Calculated properties

crystalline germanium (Fd-3m) doped to 1.4×10²¹ cm⁻³ with substitutional selenium (3.12 atomic percent), periodic dopants in the neutral charge state, undoped r2SCAN lattice vectors, spin-orbit effects omitted, bottom of the conduction band taken at L | TASK on r2SCAN geometries (remark: not checked against measurements; its carriers are neither clearly free nor bound) | undoped-host Γ-valley offset E$_Γ$ − E$_c$: -0.077 eV | energy of the Δ valley (0.81 of the way from Γ to X) above the conduction band minimum in the undoped host: 0.439 eV
GaAlAs$_2$ (space group P-4m2) in which C replaces 6.25% of the Ga atoms (6.8×10²⁰ cm⁻³), chemically ordered alloy, periodic neutral impurities, r2SCAN lattice of the undoped host, spin-orbit coupling neglected | TASK on r2SCAN geometries (remark: not checked against measurements) | undoped-host Γ-valley offset E$_Γ$ − E$_c$: 0.160 eV | energy of the conduction valley at 0.94 along Γ→M above the CBM, undoped host: 0.352 eV
GaAlAs2 (P-4m2) with Si on 12.5% of the Al sites (1.4×10²¹ cm⁻³), ordered alloy, periodic array of neutral dopants, at the undoped r2SCAN lattice, no spin-orbit coupling | HSE06 on r2SCAN geometries (remark: not checked against measurements) | undoped-host Γ-valley offset E$_Γ$ − E$_c$: 0.049 eV | shift of the Γ-point conduction band valley relative to E$_C$ after doping: -0.078 eV | energy of the conduction valley at 0.94 along Γ→M above the CBM, undoped host: 0.254 eV | variation with doping of E$_c$ − E$_{CBM}$ for the valley at 0.94 of the way from Γ to M: -0.014 eV
Ge (Fd-3m) with O on 3.12% of the Ge sites (1.4×10²¹ cm⁻³), periodic array of neutral dopants, at the undoped r2SCAN lattice, site symmetry mm2, no spin-orbit coupling, conduction band edge taken at L | HSE06 on r2SCAN geometries (remark: not checked against measurements; the host is distorted throughout the cell; another form is close in energy, and other methods may prefer it; its carriers are neither clearly free nor bound) | undoped-host Γ-valley offset E$_Γ$ − E$_c$: -0.047 eV | shift of the Γ-point conduction band valley relative to E$_C$ after doping: -0.048 eV | energy of the Δ valley (0.81 of the way from Γ to X) above the conduction band minimum in the undoped host: 0.323 eV | Δ-valley shift with respect to the CB edge due to doping (valley at 0.81 of Γ→X): -0.211 eV